Simulation summary

zinc-blende ZnSe, Sb substituting for Se by r2SCAN -> shortest Sb–Zn bond length, q = 0 2.51 Å, off-center displacement of Sb (charge state 0) 0.04 Å